crystal & space group & system & method & remark & minimum Zn–F interatomic distance in charge state -2 [Å] & displacement of Zn from the lattice site in charge state -2 [Å] \\
\hline
Ca1 F2 & Fm3̄m & Zn substitutional on Ca (ZnCa) & DD-RSH-CAM & this charge state isn't settled & 2.77 & 0.00 \\